| compound | symmetry | method | bulk modulus K [GPa] |
|---|---|---|---|
| monoclinic Sr2ScNbO6 | C2/m | MACE-MPA-0+D3(BJ) (machine-learned potential) | 150 |